When Na2Mg2NiH6(100) surface [Pnma] (2 H termination above Na) is calculated with r²SCAN, the half the trace of the surface stress tensor (tensile positive) is 0.3 N/m.